DFT results

Q: What does r2SCAN+rVV10 give for Ti3SnC2 MAX phase (space group P6_3/mmc, no. 194)?
A: The theoretical density is 6.01 g/cm^3, the E_compound − E_competing phases is -16 meV atom⁻¹, the atomization energy per atom is 6.52 eV per atom and the density of states at the Fermi level is 0.33 per eV per atom.
In the lab, it shows a density of 5.95 g/cm³ (theoretical density from lattice parameters).

Task: estimate the r²SCAN result for Sc3S4 (space group P63/m).
Answer: atomic volume 23.5 Å3/atom

Task: estimate the r²SCAN result for the (110) facet of antiperovskite Mn3SnN.
Answer: vacuum work function 3.79 eV

Q: What does r2SCAN+U give for Ge2V2O7 (space group C2/c, no. 15)?
A: The largest atomic magnetic moment is 1.45 μB, the Js is 0.00 T and the energy advantage of parallel spin alignment over the best alternative arrangement is -3 meV per magnetic atom.

Task: estimate the r²SCAN result for a neutral N-site vacancy in Hf2TiN2 (space group Immm, no. 71) (N-rich regime).
Answer: ΔEf 3.95 eV

Q: What does TASK give for ordered Ga0.5Al0.5Sb (space group R3m, no. 160)?
A: The calculated Eg,dir^TASK − Eg,fund^TASK is 0.00 eV.

Task: estimate the r²SCAN result for the (010) facet of W2Al3Ge (space group P1, no. 1).
Answer: surface energy per unit area 1.92 J/m^2

Task: estimate the HSE06 result for SnO (space group Pmn2_1, no. 31).
Answer: calculated band gap Eg 2.08 eV
As measured, SnO (P4/nmm) has a band gap of 0.7 eV (indirect, optical absorption).

Q: What does r²SCAN give for Sc4Ru3Ga (space group R-3m, no. 166)?
A: The formation energy per atom is -0.65 eV per atom.

Task: estimate the r²SCAN result for antiperovskite Pr3InN (space group Pm-3m, no. 221).
Answer: bulk modulus 78 GPa

Q: What does r2SCAN+U give for Ca3HgFe12Ti16O48 (space group R3, no. 146)?
A: The bulk modulus is 208 GPa.

Q: What does r²SCAN give for the (010) facet of La7Cu16ZnO32 (space group P1, no. 1)?
A: The surface energy per unit area is 1.16 J/m^2.

Task: estimate the RPBE result for the (001) facet of NiGeSb (space group P2_1/c, no. 14) (spin-unpolarized).
Answer: surface energy per unit area 0.68 J/m^2

Q: What does HSE06 give for orthorhombic SrZrO3 (space group Pnma, no. 62)?
A: The calculated band gap Eg is 5.33 eV.

Task: estimate the r2SCAN+rVV10 result for the (100) facet of Zn2SnGeN4 (space group Pc, no. 7).
Answer: surface energy per unit area 1.95 J/m^2

Q: What does the study of adsorption in BEEF-vdW (on RPBE's structures) give for the (0001) facet of Y5Ge3 (space group P6_3/mcm, no. 193)?
A: The BEEF-vdW ensemble spread of the O* binding energy is 0.47 eV.

Q: What does r²SCAN give for the (11-1) facet of NaBa17Cr12S36 (space group C2, no. 5)?
A: The surface energy per unit area is 0.61 J/m^2.

Task: estimate the HSE06 with spin-orbit coupling result for ordered InSb0.125As0.875 (space group F-43m, no. 216).
Answer: Eg (HSE06+SOC) 0.07 eV, HSE06 spin-splitting energy ΔE at the VBM 0.000 meV, spin splitting at the bottom of the conduction band with the HSE06 hybrid functional 0.000 meV, HSE06 linear spin-splitting constant α_CBM 0.00 eV Å, relative weight of the Rashba component in the HSE06 conduction-band-edge spin texture 0.00 % and valley splitting energy at the top of the valence band with the HSE06 hybrid functional 0.000 meV

Q: What does r²SCAN give for the (102) facet of NdCoAsH (space group P4/nmm, no. 129)?
A: The vacuum work function is 3.76 eV.

Q: What does r2SCAN+rVV10 give for BiInS (space group C2/m, no. 12)?
A: The atomic volume is 30.0 Å3/atom.

Q: What does r²SCAN give for the (100) facet of Fe6CoSi (space group P4/mmm, no. 123)?
A: The surface energy per unit area is 2.37 J/m^2.

Task: estimate the r2SCAN+U result for Mn2Cr3O12 (space group P2_1/c, no. 14).
Answer: atomic volume 13.9 Å3/atom

Task: estimate the r²SCAN result for Ti7SiO16 (space group Pc, no. 7).
Answer: theoretical density 4.33 g/cm^3, E_compound − E_competing phases 50 meV atom⁻¹ and atomization energy per atom 6.69 eV per atom

Task: estimate the the study of adsorption in BEEF-vdW (on RPBE's structures) result for the (010) facet of Mn5Ge (space group Cmmm, no. 65).
Answer: BEEF-vdW ensemble spread of the H* binding energy 0.39 eV, BEEF-vdW ensemble standard deviation of the CH3 adsorption energy 0.16 eV and BEEF-vdW ensemble uncertainty in the adsorption energy difference between H and CH3 0.39 eV